DFT results

Task: estimate the r²SCAN ΔSCF on r²SCAN+rVV10 geometries result for a Zr atom (in C9H17N2O3Zr; bonded to 2 N and 5 C, and to 2 O of the surface) of the adsorbed product of the step O-Zr(C5H5)(NMe2)2* + O3 → O-Zr(C5H5)(NMe2)(NMeCH2-OOOH)* (earlier: ZrCp(NMe2)3 binds at O-H and loses NMe2 as HNMe2) on hydroxylated monoclinic ZrO2(-111), with 4.5 bridging OH per nm² (coverage 0.75 per nm²) (remark: its lab check passed, but had no case like this; its calibration, in a metal, may not carry over; the product may have lower forms; less sure for a transition metal in a compound).
Answer: Zr 3d5/2 core-level binding energy (CLBE, from the surface's pre-adsorption vacuum level, aligned to one measured peak) 185.74 eV

Task: estimate the HSE06 ΔSCF on r²SCAN+rVV10 geometries result for a Zr atom (in Cl3Zr; bonded to 3 Cl, and to 3 O of the surface) of the adsorbed product of the step O-H* + ZrCl4 → O-ZrCl3* + HCl on hydroxylated ZnO(10-10) surface of wurtzite with 3.0 terminal OH, 3.0 bridging OH and 3.0 H2O molecules per nm² (0.75 nm⁻² coverage) (remark: its lab check passed, but had no case like this; its calibration, in a metal, may not carry over; the product may have lower forms; less sure, as electrons probably drifted into a level that the hole pulls down; less sure for a transition metal in a compound).
Answer: Zr 3d5/2 core-level binding energy (CLBE, from the surface's pre-adsorption vacuum level, aligned to one measured peak) 187.03 eV

Q: What does PBEsol ΔSCF on r²SCAN+rVV10 geometries give for a Zr atom (in Cl3Zr; bonded to 3 Cl, and to 3 Ge of the surface) of the adsorbed product of the step ZrCl4 → ZrCl3* + Cl* on bare Ge(100) slab with p(2×2) dimer buckling (0.78 nm⁻² coverage) (remark: its lab check passed, but had no case like this; its calibration, in a metal, may not carry over; the product may have lower forms; less sure, as electrons probably drifted into a level that the hole pulls down; less sure for a transition metal in a compound)?
A: The Zr 3d5/2 core-level binding energy (CLBE, from the surface's pre-adsorption vacuum level, aligned to one measured peak) is 185.25 eV.